MgIr2Sn [P4/mmm] / r2SCAN / imaginary dielectric function ε2 (interband only) at 0.5 eV: 88 / imaginary dielectric function ε2 (interband only) at 0.75 eV: 38 / imaginary dielectric function ε2 (interband only) at 1 eV: 19 / imaginary dielectric function ε2 (interband only) at 1.25 eV: 14 / imaginary dielectric function ε2 (interband only) at 1.5 eV: 12 / imaginary dielectric function ε2 (interband only) at 2 eV: 13
Sc2IrPt3Ge4 [P-4m2] / r2SCAN / unscreened intraband plasma energy: 4.16 eV / minimum unscreened plasma energy over polarizations: 4.01 eV / first (lowest) plasmon energy: 18.21 eV / solar absorptance of an opaque sample: 45 % / visible transmittance T_vis at a film thickness of 10 nm: 24 % / spectral extent of optical hyperbolicity: 0.00 eV
monoclinic NaH₃SSe [C2/m, no. 12] / r2SCAN+rVV10 / V/N: 22.9 Å³/atom
TiPtZn2 [P21/m] / r2SCAN / formation energy from the elements: -0.59 eV atom⁻¹
trigonal ZrPdTe₂ [P3m1, no. 156] / r2SCAN / r2SCAN band gap without spin-orbit coupling: 0.19 eV
monoclinic CuV₂P₄O₁₄ [P2₁/c, no. 14] / r2SCAN+U / hole effective mass at 9° from the normal to the ab plane: 3.9 m0 / mh* along b: 4.3 m0 / mh* (9° from a): 22 m0
tetragonal ZnPdSrSb₂ [P4/nmm, no. 129] / r2SCAN / color coordinate L*: 69 / redness (a*): 5 / b* (CIELAB color): -9 / chroma (C*ab): 10
rhombohedral Al₇Au₃Ce [R3̄c, no. 167] / r2SCAN / density of states at the Fermi level with spin-orbit coupling: 0.28 per eV per atom
tetragonal InRu₃Y₄ [P4/mmm, no. 123] / r2SCAN / mean Bader basin volume V_Bader of Y: 15.1 Å³ / mean Bader basin volume V_Bader of Ru: 27.2 Å³ / mean Bader basin volume V_Bader of In: 27.4 Å³
tetragonal Zr₂Y₂O₅S₂ [I4/mmm, no. 139] / r2SCAN / r2SCAN band gap without spin-orbit coupling: 2.70 eV
tetragonal AuNi₂Sc [P4/mmm, no. 123] / r2SCAN / imaginary dielectric function ε2 (interband only) at 3 eV: 22 / imaginary dielectric function ε2 (interband only) at 5 eV: 4.9
15R-silicon carbide [R3m, no. 160] / r2SCAN / Si 3p orbital occupancy per atom: 2.0 / C 2p orbital occupancy per atom: 3.8 / occupied C 2p band center relative to the valence band maximum: -3.67 eV
rhombohedral Sr₆YGaB₆O₁₈ [R3̄, no. 148] / r2SCAN / EFG tensor eigenvalue Vzz for Ga: 0.71 ×10²¹ V/m² / η of the EFG at Ga: 0.00 / absolute value of eQV_zz/h at the gallium nucleus: 2.94 MHz / position of the highest-frequency peak in the gallium NQR spectrum: 1.47 MHz / EFG tensor eigenvalue Vzz for B: 2.67 ×10²¹ V/m² / η of the EFG at B: 0.20
orthorhombic Ga₃EuLaO₇ [Cmm2, no. 35] / r2SCAN / average La Bader charge: 2.23 e / average Eu Bader charge: 1.68 e / average Ga Bader charge: 1.88 e / average O Bader charge: -1.36 e
orthorhombic Sn₅InSr₂ [Immm, no. 71] / r2SCAN / Fermi-level density of states: 0.44 per eV per atom
rhombohedral Zn₄Pt₃ [R3̄m, no. 166] / r2SCAN / spectral extent of optical hyperbolicity: 0.00 eV / mean imaginary dielectric constant ε₂ due to interband transitions at wavelengths of 800 to 2500 nm: 38